DFT results

| formula | symmetry | theory | heat of formation [eV/atom] |
|---|---|---|---|
| BaAg2SiS3Se | P21 | r2SCAN | -1.05 |
| Hf₅C₄N | Immm, #71 | r2SCAN | -1.35 |
| Pt₃RhCo₆ | P3m1, #156 | PBEsol | 0.04 |
| CrRu₃Co₂ | Amm2, #38 | PBEsol | 0.03 |